DFT results

With DFT (PBEsol), we obtain for KIrSe2 (R-3m) a lowest optical phonon at the zone centre (negative if imaginary) of 101.0 cm⁻¹.